First-principles data

* W7Ge (space group P4/mmm): r2SCAN meta-GGA density 18.01 g/cm³, cohesive energy 7.30 eV/atom, states at Fermi level 0.508 per eV per atom
* Cu2MnCr2WSr3 (space group P-3m1): r2SCAN meta-GGA density 5.10 g/cm³, energy above competing phases 60 meV/atom, states at Fermi level 0.48 per eV per atom
* WC-type MoC: r2SCAN meta-GGA density 8.67 g/cm³, energy above competing phases -59 meV/atom, cohesive energy 6.78 eV/atom, states at Fermi level 0.19 per eV per atom; vs measured: density = 8.7 g/cm³ (γ, hexagonal)
* Ta4Si (space group Fmmm): r2SCAN meta-GGA density 14.62 g/cm³, energy above competing phases 129 meV/atom, cohesive energy 7.56 eV/atom, states at Fermi level 0.77 per eV per atom
* MnGeS3 (space group I-42d): r2SCAN+rVV10 density 3.33 g/cm³, energy above competing phases 25 meV/atom, cohesive energy 4.02 eV/atom
* Mg4TaN4 (space group P21/c): r2SCAN meta-GGA density 5.13 g/cm³, energy above competing phases 64 meV/atom, cohesive energy 4.85 eV/atom, states at Fermi level 0.08 per eV per atom
* BaTe (space group Cmcm): r2SCAN meta-GGA density 5.35 g/cm³, energy above competing phases 118 meV/atom, cohesive energy 4.16 eV/atom; vs measured: BaTe (Fm-3m): density = 5.13 g/cm³ (298 K), cohesive energy = 707 kJ/mol (heats of formation)
* Co3NiSn2 (space group P3): r2SCAN meta-GGA density 8.51 g/cm³, energy above competing phases 81 meV/atom, cohesive energy 4.21 eV/atom, states at Fermi level 0.56 per eV per atom